Task: estimate the r2SCAN+rVV10 result for C14H8N2O6U (space group P-1).
Answer: calculated least direct gap 1.43 eV and calculated band gap with spin-orbit coupling 1.25 eV

Task: estimate the HSE06 result for FrFeS2 (space group C2/c).
Answer: calculated least direct gap 2.83 eV and calculated band gap with spin-orbit coupling 2.58 eV

Task: estimate the HSE06 result for KTlCuBr4 (space group P21/m).
Answer: calculated least direct gap 1.45 eV and calculated band gap with spin-orbit coupling 1.35 eV

Task: estimate the HSE06 result for NiTcO5 (space group C2/c).
Answer: calculated least direct gap 2.27 eV

Task: estimate the HSE06 result for CsAgPdBr6 (space group P312).
Answer: calculated least direct gap 1.39 eV and calculated band gap with spin-orbit coupling 1.34 eV

Task: estimate the HSE06 result for TlCu2MnCl8 (space group P-1).
Answer: calculated least direct gap 1.71 eV and calculated band gap with spin-orbit coupling 1.61 eV

Task: estimate the HSE06 result for BaAlTaO5 (space group C2/c).
Answer: calculated least direct gap 5.30 eV, calculated band gap with spin-orbit coupling 5.20 eV and calculated least direct gap with spin-orbit coupling 5.25 eV

Q: What does HSE06 give for CsSmS2 (space group P63/mmc) (remark: 4f levels left out)?
A: The calculated least direct gap is 3.57 eV.

Task: estimate the HSE06 result for K3Ag2HgF9 (space group C2/m).
Answer: calculated least direct gap 0.48 eV

Q: What does r2SCAN give for Ca2YNbO6 (space group Pc)?
A: The calculated least direct gap is 4.41 eV.

Task: estimate the HSE06 result for FrBiS2 (space group R-3m).
Answer: calculated least direct gap 2.24 eV, calculated band gap with spin-orbit coupling 1.32 eV and calculated least direct gap with spin-orbit coupling 1.67 eV

Q: What does r2SCAN+U give for Mn2O(PO4) (space group P-1)?
A: The calculated least direct gap is 1.24 eV.

Task: estimate the HSE06 result for Yb2BiO2(AsO4) (space group Cmc21).
Answer: calculated least direct gap 0.90 eV

Task: estimate the HSE06 result for TiGe2F8 (space group C2/m).
Answer: calculated least direct gap 3.87 eV and calculated band gap with spin-orbit coupling 3.82 eV

Q: What does HSE06 give for Tutton salt K2Zn(SeO4)2·6H2O?
A: The calculated least direct gap is 6.08 eV and the calculated band gap with spin-orbit coupling is 6.04 eV.

Q: What does HSE06 give for TlCaCo2Cl8 (space group P-1)?
A: The calculated least direct gap is 0.32 eV and the calculated band gap with spin-orbit coupling is 0.31 eV.

Q: What does r2SCAN+U+rVV10 give for Rb3K3CrBr8 (space group C2/m)?
A: The calculated least direct gap is 1.52 eV.

Task: estimate the HSE06 result for Rb2LaNpO6 (space group Fm-3m).
Answer: calculated least direct gap 3.10 eV, calculated band gap with spin-orbit coupling 2.61 eV and calculated least direct gap with spin-orbit coupling 2.65 eV

Q: What does GW (G0W0 from r2SCAN) give for FeInF6 (space group R-3)?
A: The calculated least direct gap is 6.28 eV, the calculated band gap with spin-orbit coupling is 6.23 eV, the quasiparticle weight at valence top is 0.76 and the quasiparticle weight at conduction bottom is 0.70.

Task: estimate the HSE06 result for Cm2O2Se (space group P-3m1).
Answer: calculated least direct gap 2.99 eV and calculated band gap with spin-orbit coupling 2.76 eV

Task: estimate the HSE06 result for BaCo2(AsO4)2 (space group R-3).
Answer: calculated least direct gap 4.20 eV

Task: estimate the HSE06 result for MnSc2PuO8 (space group Cmmm).
Answer: calculated least direct gap 2.04 eV

Q: What does HSE06 give for RbPuSnSe3 (space group P21/m)?
A: The calculated least direct gap is 1.48 eV.

Q: What does HSE06 give for Na3Cd2SbO6 (space group C2/m)?
A: The calculated least direct gap is 3.28 eV, the calculated band gap with spin-orbit coupling is 3.15 eV and the calculated least direct gap with spin-orbit coupling is 3.28 eV.

Task: estimate the HSE06 result for Gd2HgO4 (space group C2/m).
Answer: calculated least direct gap 3.78 eV and calculated band gap with spin-orbit coupling 3.71 eV

Q: What does HSE06 give for Cs2RbUBr8 (space group P2/m)?
A: The calculated least direct gap is 1.24 eV.

Task: estimate the HSE06 result for RbAmO2 (space group P63/mmc).
Answer: calculated least direct gap 2.12 eV

Task: estimate the HSE06 result for Ba2DyPaS6 (space group P21/c) (remark: 4f levels left out).
Answer: calculated least direct gap 3.18 eV, calculated band gap with spin-orbit coupling 2.91 eV and calculated least direct gap with spin-orbit coupling 2.95 eV

Experiment gives ZnS (zincblende, F-43m) a band gap of 3.68 eV (300 K).
Task: estimate the r2SCAN result for ZnS (space group P3m1).
Answer: calculated least direct gap 2.70 eV

Task: estimate the r2SCAN+U result for NaCrVO5 (space group C2/c).
Answer: calculated least direct gap 0.15 eV

Q: What does r2SCAN+rVV10 give for Pb2(AsF6)(HF2)F2 (space group P-1)?
A: The calculated least direct gap is 5.24 eV and the calculated band gap with spin-orbit coupling is 5.07 eV.

Q: What does HSE06 give for Cs2NaTl3Br6 (space group C2/m)?
A: The calculated least direct gap is 4.02 eV, the calculated band gap with spin-orbit coupling is 3.70 eV and the calculated least direct gap with spin-orbit coupling is 3.81 eV.